DFT results

In experiments on unstrained BaTiO3 (perovskite, P4mm), the band gap is 3.3 eV (approximate). We ran HSE06 on rhombohedral barium metatitanate ((0001)-plane biaxial strain: +2%, cell clamped out of plane) and found that its theoretical VBM–CBM gap is 4.14 eV.
We ran HSEsol on copper zinc tin sulphide (Cu2ZnSnS4) (space group I-42m) and found that its theoretical VBM–CBM gap is 1.09 eV.